Simulation summary

[LAK] C16 Zr₂Ni in I4/mcm, #140, +2.25% [110] uniaxial strain: density of electronic states g(E) within roughly 0.2 eV on either side of the Fermi level = 0.871 states/eV per atom
[optB86b-vdW] NbLiCu4 in F-43m, on the lattice of NbPdCu4: density of electronic states g(E) within roughly 0.2 eV on either side of the Fermi level = 0.691 states/eV per atom